A (112̄0)-oriented surface of intermetallic BaSrPdAl (space group No. 160) (film thickness 4.4 Å) was studied in r2SCAN+D3(BJ), where its surface energy equals 0.6 J/m2.

Within r2SCAN+D3(BJ)+SOC, a (010)-oriented surface of intermetallic Mg₄La₂PtPd (space group No. 38) (film thickness 4.3 Å) (remark: doubtful) is found to have a density of states within about 0.2 eV of the Fermi level of 0.552 states/eV per atom.

A two-dimensional (2D) nanosheet of niobium selenide (Nb₃Se₂) was studied in GGA-PBEsol, where its work function equals 4.0 eV.

LaScZrPt2 (space group F222) was studied in PET-OMat-S (machine-learned potential), where its bulk modulus equals 101 GPa.